DFT results

Q: What does HSE06 hybrid DFT give for NiAs-type magnesium sulphide (space group P6_3/mmc, #194)?
A: The calculated direct band gap is 4.690 eV and the energy relative to zinc blende is 5.56 meV/atom.